Simulation summary

compound, case, theory, remark, shortest bond from adsorbate Cl to surface Zr [Å], shortest bond from adsorbate Al to surface F [Å], largest change in Al-Cl bond length on adsorption [Å]
"AlMe2Cl adsorbed on fluorinated monoclinic ZrO2(-111), with 18.0 F per nm²", "coverage 0.75 per nm², intact", r2SCAN+rVV10, "the surface is metastable, as it has a lower form; at best metastable, as a reacted form is lower in r2SCAN+rVV10; a bond of the surface opens", 2.69, 1.85, 0.191